DFT results

Task: estimate the PET-OMat-S (machine-learned potential) result for AgS4Cl (I41/amd, No. 141) (remark: without LO-TO splitting).
Answer: highest phonon wavenumber at q = 0 (without LO–TO splitting) 627 cm^-1

Q: What does PET-MAD-S 1.6 (machine-learned potential) give for OsSe2 (Pnnm) (remark: without LO-TO splitting)?
A: The highest phonon wavenumber at q = 0 (without LO–TO splitting) is 318 cm^-1.

Q: What does DFT-PBEsol give for B2 RuAl (Pm-3m) (+1.5% biaxial strain in the (111) plane, other dimensions held) (remark: without LO-TO splitting)?
A: The highest phonon wavenumber at q = 0 (without LO–TO splitting) is 318 cm^-1.

Q: What does PBE+D3(BJ) give for In4PSb3 (P3m1, No. 156) (remark: without LO-TO splitting)?
A: The highest phonon wavenumber at q = 0 (without LO–TO splitting) is 291 cm^-1.

Q: What does DFT-PBE give for a freestanding sheet of InTe (-1% biaxial strain in its plane) (remark: without LO-TO splitting)?
A: The highest phonon wavenumber at q = 0 (without LO–TO splitting) is 198 cm^-1.

Task: estimate the MACE-MPA-0 (machine-learned potential) result for TiZrPb2O6 (P4/mmm, No. 123) (remark: without LO-TO splitting).
Answer: highest phonon wavenumber at q = 0 (without LO–TO splitting) 749 cm^-1

Task: estimate the MACE-MPA-0 (machine-learned potential) result for TlSbGe2N4 (I-4) (remark: without LO-TO splitting).
Answer: highest phonon wavenumber at q = 0 (without LO–TO splitting) 661 cm^-1

Q: What does MACE-MPA-0 (machine-learned potential) give for Ni4GeSi3 (R3, No. 146) (remark: without LO-TO splitting)?
A: The highest phonon wavenumber at q = 0 (without LO–TO splitting) is 351 cm^-1.

Q: What does MACE-MPA-0 (machine-learned potential) give for rock-salt HfC (remark: without LO-TO splitting)?
A: The highest phonon wavenumber at q = 0 (without LO–TO splitting) is 387 cm^-1.

Task: estimate the DFT (LDA) result for SnGeO4 (Cmmm, No. 65) (+4.5% uniaxial strain along [100]) (remark: without LO-TO splitting).
Answer: highest phonon wavenumber at q = 0 (without LO–TO splitting) 768 cm^-1

Q: What does MACE-MPA-0 (machine-learned potential) give for V2AgLaO6 (P4/mmm, No. 123) (remark: without LO-TO splitting)?
A: The highest phonon wavenumber at q = 0 (without LO–TO splitting) is 455 cm^-1.

Task: estimate the PET-OMat-S (machine-learned potential) result for a freestanding sheet of In2SeS (+2.4% biaxial strain in its plane) (remark: without LO-TO splitting).
Answer: highest phonon wavenumber at q = 0 (without LO–TO splitting) 241 cm^-1

Q: What does DFT-PBEsol give for NaCl-type BiLu (+1.6% uniaxial strain along [111], other dimensions held) (remark: without LO-TO splitting)?
A: The highest phonon wavenumber at q = 0 (without LO–TO splitting) is 118 cm^-1.

Task: estimate the MACE-MPA-0 (machine-learned potential) result for fluorite-type NiSi2 (+1.2% biaxial strain in the (001) plane) (remark: without LO-TO splitting).
Answer: highest phonon wavenumber at q = 0 (without LO–TO splitting) 279 cm^-1

Q: What does PET-OMat-S (machine-learned potential) give for AuLiB2Si2 (P-3m1, No. 164) (remark: without LO-TO splitting)?
A: The highest phonon wavenumber at q = 0 (without LO–TO splitting) is 758 cm^-1.

Task: estimate the DFT-PBEsol result for Mg3CdZn2Se6 (P3m1) (on the lattice of Mg3CdZn2S6) (remark: without LO-TO splitting).
Answer: highest phonon wavenumber at q = 0 (without LO–TO splitting) 388 cm^-1